Within MACE-MPA-0 (machine-learned potential), tetragonal Ge₃LaPt [I4mm] (+3% axial strain along [001] at fixed cross-section) is found to have an E_strained − E_unstrained of 7.367 meV per atom and a longitudinal stress in uniaxial tension (+) or compression (−) of 3.686 GPa.
rhombohedral Al₂O₃ [R3m] (under biaxial strain of +1.2% in the (101̄0) plane) was studied in rMS-RPBEl, where its E_strained − E_unstrained equals 2.581 meV per atom and its avg. in-plane stress (+ = tension) equals 3.958 GPa.
monoclinic AlAsGaIn₂P₃ [Cm] (under biaxial strain of -1% in the (010) plane) was studied in PBEsol, where its E_strained − E_unstrained equals 2.109 meV per atom and its avg. in-plane stress (+ = tension) equals -1.457 GPa.
monoclinic Cd₃Se₃TeZn [Cm] ([100] axis strained uniaxially by -0.75%) was studied in Stillinger-Weber (force field), where its E_strained − E_unstrained equals 0.355 meV per atom and its longitudinal stress in uniaxial tension (+) or compression (−) equals -0.560 GPa.